rev-vdW-DF2//r²SCAN+rVV10 predicts that the reaction PH2* + H* → PH* + H2(g) (elimination from an adsorbed fragment; the group's H leaves with the other site's H) at neighbouring atoms of two dimers in one row (Ge-PH2 and Ge-H) on otherwise H-covered Ge(001)-2×1 (2.56 nm² cell) (remark: not checked against measurements; a spin crossing wasn't calculated; its electronic state is in doubt; the path's product lies well above the lowest) has a reverse activation barrier measured from the adsorbed final state of 0.02 eV.